Computed values

half-Heusler RuVSb in F-43m | r2SCAN+rVV10 | calculated smallest valence-to-conduction band separation at the same k-point: 1.26 eV
CuPt-ordered GaInP₂ in R3m | phonons at Γ and the response to a field (r2SCAN+rVV10) | low-frequency dielectric constant used as input to AMSET: 12.2 | effective POP energy: 44 meV